Calculated properties

Compound & Space group & Method & Result \\
\hline
Ba2MgFeO6 & Fm-3m & r²SCAN+U & ħω_p 1.79 eV; RMS Fermi velocity 1.82 ×10⁵ m/s; λ × ρ$_0$ 29.8 ×10⁻¹⁶ Ω m²; transport spin polarization P$_t$ -100 % \\
Mg$_2$AuIn$_8$ & P4/mmm & DFT-r2SCAN & ħω_p 7.47 eV; RMS Fermi velocity 11.1 ×10⁵ m/s; λ × ρ$_0$ 10.3 ×10⁻¹⁶ Ω m²; lowest Drude plasma frequency 7.08 eV; maximum Drude plasma frequency 7.66 eV; resistivity scaling figure of merit ρλ for the best axis 9.97 ×10⁻¹⁶ Ω m² \\
LiPtBe$_4$ & F-43m & DFT-r2SCAN & ħω_p 6.08 eV; RMS Fermi velocity 6.73 ×10⁵ m/s; λ × ρ$_0$ 9.33 ×10⁻¹⁶ Ω m² \\
LaRu$_2$Al$_2$B & P4/mmm & DFT-r2SCAN & ħω_p 3.08 eV; RMS Fermi velocity 4.40 ×10⁵ m/s; λ × ρ$_0$ 24.1 ×10⁻¹⁶ Ω m²; lowest Drude plasma frequency 2.77 eV; maximum Drude plasma frequency 3.63 eV; resistivity scaling figure of merit ρλ for the best axis 19.4 ×10⁻¹⁶ Ω m² \\
HfCrCo$_4$ & F-43m & DFT-r2SCAN & ħω_p 3.58 eV; RMS Fermi velocity 2.26 ×10⁵ m/s; λ × ρ$_0$ 9.37 ×10⁻¹⁶ Ω m²; transport spin polarization P$_t$ -14 % \\
Mg2RhPt5 & Pbam & DFT-r2SCAN & ħω_p 5.57 eV; RMS Fermi velocity 4.51 ×10⁵ m/s; λ × ρ$_0$ 7.91 ×10⁻¹⁶ Ω m²; lowest Drude plasma frequency 5.42 eV; maximum Drude plasma frequency 5.78 eV; resistivity scaling figure of merit ρλ for the best axis 7.47 ×10⁻¹⁶ Ω m² \\
Y$_3$Ir & Cmcm & DFT-r2SCAN & ħω_p 2.37 eV; RMS Fermi velocity 2.57 ×10⁵ m/s; λ × ρ$_0$ 24.4 ×10⁻¹⁶ Ω m²; lowest Drude plasma frequency 2.22 eV; maximum Drude plasma frequency 2.54 eV; resistivity scaling figure of merit ρλ for the best axis 21.1 ×10⁻¹⁶ Ω m² \\
Pd8AgGa2 & C2/m & DFT-r2SCAN & ħω_p 5.05 eV; RMS Fermi velocity 5.93 ×10⁵ m/s; λ × ρ$_0$ 12.0 ×10⁻¹⁶ Ω m²; lowest Drude plasma frequency 4.40 eV; maximum Drude plasma frequency 5.84 eV; resistivity scaling figure of merit ρλ for the best axis 8.46 ×10⁻¹⁶ Ω m² \\
TiPd$_2$Ag & P4/mmm & DFT-r2SCAN & ħω_p 4.01 eV; RMS Fermi velocity 4.18 ×10⁵ m/s; λ × ρ$_0$ 13.7 ×10⁻¹⁶ Ω m²; lowest Drude plasma frequency 3.94 eV; maximum Drude plasma frequency 4.14 eV; resistivity scaling figure of merit ρλ for the best axis 13.0 ×10⁻¹⁶ Ω m² \\
Rh$_5$Zn$_4$Sn & P4/mmm & DFT-r2SCAN & ħω_p 5.17 eV; RMS Fermi velocity 7.01 ×10⁵ m/s; λ × ρ$_0$ 13.3 ×10⁻¹⁶ Ω m²; lowest Drude plasma frequency 3.94 eV; maximum Drude plasma frequency 5.69 eV; resistivity scaling figure of merit ρλ for the best axis 10.8 ×10⁻¹⁶ Ω m² \\
CaLa2Mg & P4mm & DFT-r2SCAN & ħω_p 2.71 eV; RMS Fermi velocity 3.15 ×10⁵ m/s; λ × ρ$_0$ 22.5 ×10⁻¹⁶ Ω m²; lowest Drude plasma frequency 2.67 eV; maximum Drude plasma frequency 2.79 eV; resistivity scaling figure of merit ρλ for the best axis 22.2 ×10⁻¹⁶ Ω m² \\
Co2Rh5Ir3 & C2/m & DFT-r2SCAN & ħω_p 5.07 eV; RMS Fermi velocity 3.45 ×10⁵ m/s; λ × ρ$_0$ 7.37 ×10⁻¹⁶ Ω m²; lowest Drude plasma frequency 3.80 eV; maximum Drude plasma frequency 6.66 eV; resistivity scaling figure of merit ρλ for the best axis 4.61 ×10⁻¹⁶ Ω m² \\
La2Ag3In4Ga & P-4m2 & DFT-r2SCAN & ħω_p 4.39 eV; RMS Fermi velocity 6.60 ×10⁵ m/s; λ × ρ$_0$ 18.0 ×10⁻¹⁶ Ω m²; lowest Drude plasma frequency 3.39 eV; maximum Drude plasma frequency 4.82 eV; resistivity scaling figure of merit ρλ for the best axis 15.0 ×10⁻¹⁶ Ω m² \\
Ca$_3$Pd$_4$Ge$_4$ & I-43m & DFT-r2SCAN & ħω_p 3.66 eV; RMS Fermi velocity 4.88 ×10⁵ m/s; λ × ρ$_0$ 18.8 ×10⁻¹⁶ Ω m² \\
Ti5Sb3N & P63/mcm & DFT-r2SCAN & ħω_p 2.02 eV; RMS Fermi velocity 1.90 ×10⁵ m/s; λ × ρ$_0$ 26.0 ×10⁻¹⁶ Ω m²; lowest Drude plasma frequency 1.54 eV; maximum Drude plasma frequency 2.75 eV; resistivity scaling figure of merit ρλ for the best axis 15.3 ×10⁻¹⁶ Ω m² \\
Ag$_3$Au$_6$Ga & P2$_1$/m & DFT-r2SCAN & ħω_p 6.27 eV; RMS Fermi velocity 9.67 ×10⁵ m/s; λ × ρ$_0$ 12.7 ×10⁻¹⁶ Ω m²; lowest Drude plasma frequency 5.82 eV; maximum Drude plasma frequency 6.64 eV; resistivity scaling figure of merit ρλ for the best axis 11.4 ×10⁻¹⁶ Ω m² \\